r2SCAN predicts that GaTh$_3$Se$_3$ (No. 221) has a line resistivity at 8 nm linewidth and 300 K (square cross-section, r2SCAN) of 77.7 micro-ohm cm.

r2SCAN predicts that ScPdAu3 (Cm) has a line resistivity at 8 nm linewidth and 300 K (square cross-section, r2SCAN) of 24.8 micro-ohm cm.

r2SCAN predicts that Sc3B4S (P-6m2) has a line resistivity at 8 nm linewidth and 300 K (square cross-section, r2SCAN) of 22.8 micro-ohm cm.

r2SCAN gives LiYZn$_4$ (No. 65) a line resistivity at 8 nm linewidth and 300 K (square cross-section, r2SCAN) of 30.0 micro-ohm cm.

r2SCAN gives C49 TiSi2 (Cmcm) a line resistivity at 8 nm linewidth and 300 K (square cross-section, r2SCAN) of 32.0 micro-ohm cm.

r2SCAN gives YScS$_2$ (No. 166) a line resistivity at 8 nm linewidth and 300 K (square cross-section, r2SCAN) of 43.1 micro-ohm cm.

r2SCAN gives Ta$_2$MoTc (No. 225) a line resistivity at 8 nm linewidth and 300 K (square cross-section, r2SCAN) of 15.6 micro-ohm cm.

r2SCAN gives rock salt scandium monoselenide a line resistivity at 8 nm linewidth and 300 K (square cross-section, r2SCAN) of 73.4 micro-ohm cm.